Formula, Case, Method, Remark, Result
a-SiC:H with 42 at.% H (modeled as Si40C44H60), "reaction Si-Si + H2O → Si-OH + H-Si of one molecule with one Si-Si bond, mean from a sample of 3 typical bonds", r2SCAN+rVV10, this method missed its lab check on reaction energies; the glass is a bond-switching model; many such bonds gave no path, "net reaction energy E_rxn (reference: molecule in vacuum and empty glass matrix, negative values favorable) 0.05 eV"
amorphous organosilicate dielectric (SiCOH) containing one -CH3 group per silicon atom (simulated as Si22C22O33H66), "reaction Si-CH3 + H2 → Si-H + CH4 of one molecule with one Si-CH3 bond, minimum over the sampled bonds of this type", PBE0-D3(BJ) on r2SCAN+rVV10 geometries, the same calculation in r2SCAN+rVV10 missed its lab check on reaction energies; the glass is a bond-switching model, "ΔE_r (free gas + empty glass → reacted glass + free gaseous byproduct, < 0 if favorable) -0.16 eV"
cyclo[C(C(C)(CH3))CHCHC(C)CHCH]* + O* → cyclo[C(C(C)(CH3))CHCC(C)CHCH]* + OH* on Ru(10-11), -, RPBE//rev-vdW-DF2, not checked against measurements, Δ_rE for separately adsorbed species 0.73 eV
amorphous Al2O3 with 7.2 OH/nm², "reaction HfI4 → HfI3* + I*, lateral cell area: 1.11 nm²", optB88-vdW//r2SCAN+rVV10, not checked against measurements; one patch of a glass that a learned potential made; other bonds change too; the slab has a lower form, "reaction energy with the products still adsorbed, referenced to the separated reactants -2.03 eV"
Al(CH2CHCH2)(C2H5)2* → Al(CH2CHCH2)(C2H5)* + C2H5* on Al/Rh-terminated RhAl(110), -, rev-vdW-DF2, this method puts whole depositions too far uphill; a bond is so stretched that an adsorbate may be little more than its pieces, Δ_rE for separately adsorbed species -0.20 eV
clean TiN (100) facet, "reaction C4H12NSi* + H2O → C4H13NOSi + H* at a full inhibitor layer of bis(dimethylamino)dimethylsilane (bound by SiMe2(NMe2)2 → SiC4H12N* + C2H6N*; 1.1 per nm²), lateral cell area: 1.78 nm²", r2SCAN+rVV10, this method missed its lab check on layers' densities and losses, net reaction energy with reactants and products at infinite separation 1.08 eV
"transfer of one H atom from adsorbed cyclo[CCHCHCHCH] to the surface, giving cyclo[CCCHCHCH]*, on the silicon-terminated (10-12) facet of NbSi2", -, rev-vdW-DF2, not checked against measurements; the surface itself rearranges, Δ_rE for separately adsorbed species -0.41 eV
otherwise passivated Si(110):H surface, "reaction Si2H5* + H* → SiH2* + SiH4(g) (elimination from an adsorbed fragment; the group's SiH3 leaves with the other site's H, and its Si atom bonds to that site) at two bonded surface atoms (Ge-Si2H5 and Ge-H), periodic cell with a 1.25 nm² cross section", HSE06-D3(BJ)//r2SCAN+rVV10 with a CCSD(T) cluster correction, not checked against measurements, "energy of the separated products relative to the initial state 1.61 eV; reaction energy (to the adsorbed products, before desorption) 1.40 eV; desorption energy of the gas-phase product 0.21 eV"
(01-12) face of α-AlF3 after addition of one AlF3 formula unit, "ligand transfer F* + Si(CH3)4 → CH3* + SiF(CH3)3, which hands CH3 to the added Al atom (originally bonded to 5 F), lateral cell area of 1.92 nm²", HSE06-D3(BJ)//r2SCAN+rVV10, not checked against measurements; the product has a lower form, reaction energy ΔE = E(separated products) − E(separated reactants) 0.52 eV; product desorption energy 1.53 eV
amorphous SiO2 with 4.1 OH/nm², "reaction Ru(acac)2(CO)2 → Ru(acac)2(CO)* + CO (Ru(acac)2(CO)2 = bis(acetylacetonato)dicarbonylruthenium), lateral cell area: 1.45 nm²", ωB97M-V//r2SCAN+rVV10, not checked against measurements; one patch of a glass that a learned potential made; the slab has a lower form, "reaction energy with the products still adsorbed, referenced to the separated reactants -0.33 eV; net reaction energy with reactants and products at infinite separation -0.11 eV; desorption energy of the gaseous by-product 0.22 eV"
the reaction CH3CH2CH2CH* → CH3CH2CH2C* + H* on Al/Ir-terminated IrAl(110), -, r2SCAN+rVV10//rev-vdW-DF2, not checked against measurements, Δ_rE for separately adsorbed species -0.57 eV
*O3 → *O2 + *O on Rh(111) predosed with chlorine to 4.0 atoms nm⁻², simulation cell of 1.01 nm² in the surface plane, r2SCAN+rVV10//rev-vdW-DF2, not checked against measurements; an adsorbed state may be short-lived; it may split as it lands; the slab's lower magnetic state isn't used, Δ_rE for separately adsorbed species -2.39 eV
hydroxylated monoclinic ZrO2(-111) with 4.5 bridging OH nm⁻², "reaction O-H* + MoOF4 → O-MoF4(OH)*, lateral cell area: 1.33 nm²", HSE06-D3(BJ)//r2SCAN+rVV10, not checked against measurements; other bonds change too, "reaction energy with the products still adsorbed, referenced to the separated reactants -2.69 eV"
amorphous HfO2 with 6.7 OH per nm², "reaction O-H* + HfCp(NMe2)3 → O-Hf(C5H5)(NMe2)2* + HNMe2 (HfCp(NMe2)3 = (cyclopentadienyl)tris(dimethylamido)hafnium) at a full inhibitor layer of bis(dimethylamino)dimethylsilane (bound by SiMe2(NMe2)2 + H* → SiC4H12N* + C2H7N; 1.7 per nm²), less one molecule per cell,, 1.19 nm² cell", optB88-vdW//r2SCAN+rVV10, not checked against measurements; one patch of a glass that a learned potential made, "reaction energy with the products still adsorbed, referenced to the separated reactants -1.66 eV; net reaction energy with reactants and products at infinite separation -1.34 eV"
the reaction CH3CCH* → CH3CC* + H* on Si-terminated NiSi2(111), -, r2SCAN+rVV10//rev-vdW-DF2, not checked against measurements, Δ_rE for separately adsorbed species 0.77 eV
Re(0001) with 3.8 F per nm² on its terrace, "etch step *ReF + *F → ReF2(g) (the Re is an adatom, and takes F from the terrace), 1.05 nm² cell", r2SCAN+rVV10, not checked against measurements; the open-shell product is less sure, ΔE to the separated products 5.34 eV; product desorption energy 5.49 eV; negative of the adsorption energy of the gaseous product in its most stable adsorbed form found 5.62 eV